C7H16N2O4 (P2_1) by HSE06 hybrid DFT -> calculated band gap 6.3 eV
KRaSiO3(OH) (P2_1) by HSE06 hybrid DFT -> calculated band gap 5.4 eV
Ba3Y2TcO9 (barium yttrium technetium oxide) (P-3m1) by HSE06 hybrid DFT -> calculated band gap 1.4 eV
Zn5Te4S (Imm2) by HSE06 hybrid DFT -> calculated band gap 2.0 eV
TiS2I2 (C2/m) by r2SCAN+rVV10 -> calculated band gap 0.9 eV
K2Tl2SnCl6 (potassium thallium tin chloride) (C2/m) by r2SCAN+rVV10 -> calculated band gap 3.0 eV
cubic Rb2TiF6 by HSE06 hybrid DFT -> calculated band gap 7.3 eV
CmVO3 (Pnma) by HSE06 hybrid DFT -> calculated band gap 2.2 eV
P2O5 (P4_12_12) by HSE06 hybrid DFT -> calculated band gap 6.3 eV [experimental value: P2O5 (amorphous): optical gap 8.6 eV (UV absorption edge)]
intermetallic RhAuZn2 (I4/mmm) by r2SCAN meta-GGA -> calculated band gap 0.0 eV
CsPaSe2 (cesium protactinium selenide) (P2_1/m) by HSE06 hybrid DFT -> calculated band gap 0.3 eV
Tl3Y2NpTe6 (thallium yttrium neptunium telluride) (C2/m) by HSE06 hybrid DFT -> calculated band gap 1.1 eV
Y2CrS4 (yttrium chromium sulfide) (Pca2_1) by HSE06 hybrid DFT -> calculated band gap 1.3 eV
C14H14IN3O3S (P-1) by HSE06 hybrid DFT -> calculated band gap 3.6 eV
C4H8AgBF4S2 (P-1) by HSE06 hybrid DFT -> calculated band gap 4.0 eV
Rb8OBr3Cl3 (R-3m) by r2SCAN+rVV10 -> calculated band gap 1.9 eV